Calculated properties

Task: estimate the optB88-vdW//rev-vdW-DF2 result for the conversion of adsorbed CpRh(cod) plus adsorbed O into adsorbed CpRh(cyclo[CCH₂CH₂CHCHCH₂CH₂CH]) plus adsorbed OH on rhodium (100) (cod: 1,5-cyclooctadiene) (remark: the same calculation in rev-vdW-DF2 missed its lab check).
Answer: reaction barrier referenced to the separately adsorbed reactants 1.38 eV

Q: What does rev-vdW-DF2 give for the reaction Ir(C2H4)2(Cp)* + O* → Ir(C2H4)2* + cyclo[CH(O)CHCHCHCH]* on Ir(100) (remark: this method missed its lab check; the path may rise further; a lower minimum lies just before the saddle; only an estimate, as no saddle converged)?
A: The reaction barrier referenced to the separately adsorbed reactants is 0.28 eV.